Simulation summary

1. rhombohedral BeCd2Te8Zn5 (R3m): MACE-MPA-0 (machine-learned potential) C44 15.17 GPa, νH 0.320, polycrystalline longitudinal elastic wave velocity vl 3.572 km/s, isotropic aggregate VS 1.837 km/s, ΘD (elastic) 195.9 K
2. trigonal BiCs2F6 (P-3m1): HSE06 C44 8.32 GPa, νH 0.308, polycrystalline longitudinal elastic wave velocity vl 2.394 km/s, isotropic aggregate VS 1.262 km/s, ΘD (elastic) 151.2 K
3. KMgSb (P4/nmm): PET-OMAD-S (machine-learned potential) C44 11.44 GPa, νH 0.240, polycrystalline longitudinal elastic wave velocity vl 3.583 km/s, isotropic aggregate VS 2.097 km/s, ΘD (elastic) 220.2 K
4. tetragonal Al8CuTi2 (P4/mmm): SevenNet-0 (machine-learned potential) C44 18.02 GPa, νH 0.400, polycrystalline longitudinal elastic wave velocity vl 5.730 km/s, isotropic aggregate VS 2.343 km/s, ΘD (elastic) 315.6 K
5. cubic IrSiTa (F-43m): HSE06 C44 124.4 GPa, νH 0.313, polycrystalline longitudinal elastic wave velocity vl 5.360 km/s, isotropic aggregate VS 2.799 km/s, ΘD (elastic) 361.7 K
6. tetragonal AlIn3Ta6Zn2 (I4mm): PET-OMAD-S (machine-learned potential) C44 95.98 GPa, νH 0.359
7. NaMgSb (F-43m): LDA C44 23.45 GPa, νH 0.245, polycrystalline longitudinal elastic wave velocity vl 4.385 km/s, isotropic aggregate VS 2.548 km/s, ΘD (elastic) 282.0 K
8. MnMo4 (R-3m): HSE06 (remark: not the ground state; doubtful) C44 93.34 GPa, νH 0.331, polycrystalline longitudinal elastic wave velocity vl 5.864 km/s, isotropic aggregate VS 2.951 km/s, ΘD (elastic) 396.1 K